Computed values

According to HSE06, TlLi2I3 [P-4m2] (at 4 GPa) has a computed E_g^dir of 4.117 eV.